bare platinum(111), reaction Hf(MeCp)2Me2 → Hf(MeCp)Me2* + MeCp* (Hf(MeCp)2Me2 = dimethylbis(methylcyclopentadienyl)hafnium), surface cell area 1.07 nm², p = 10 Pa | transition-state theory on r2SCAN+rVV10 (remark: this method missed its lab check on sticking probabilities; a higher saddle may lie on the way; a lower, reacted state exists; crowded by its periodic images; its electronic state is in doubt; the saddle may be that of another motion) | log10 of the net rate per site in s⁻¹, ignoring competing reactions (150 °C): 4.1 | log10 of the net rate per site in s⁻¹, ignoring competing reactions (250 °C): 4.1 | log10 of the net rate per site in s⁻¹, ignoring competing reactions (350 °C): 4.0 | log10 of the net rate per site in s⁻¹, ignoring competing reactions (450 °C): 4.0
the gas-phase reaction Ta((CH3)3CN)(N(CH3)2)3 → Ta((CH3)3CN)(CH3NCH2)(N(CH3)2) + HN(CH3)2 | PBE0-D3(BJ) | magnitude of the transition state's imaginary frequency: 1445 cm-1 | C-H distance in the transition state (breaking bond): 1.506 Å | Ta-N distance in the transition state (breaking bond): 2.16 Å | N-H distance in the transition state (forming bond): 1.306 Å
D011 Al3Ni | RPBE | lattice constant a: 6.667 Å | lattice constant b: 7.4381 Å | lattice constant c: 4.8545 Å [measured: a = 6.61 Å (ε, oP16, on the paper's own axes)]
gas-phase ligand exchange Pt(CH3)3Cp + BH3 → PtH(CH3)2Cp + BH2CH3 | r2SCAN-D4//ωB97X-D3(BJ) (remark: not checked against measurements) | activation enthalpy at 298 K (from separated reactants, singlet path): 41.0 kJ/mol